## CdSn2ZnO4 [P4mm]
DFT-r2SCAN results
harmonic average of the effective mass of holes over crystal directions: 0.582 mₑ

## ordered Mg0.5Zn0.5O [R3m, rhombohedral], +1.5% biaxial strain in the (0001) plane
WC results
remark: without LO-TO splitting
maximum zone-center phonon frequency (no LO-TO splitting): 537 cm^-1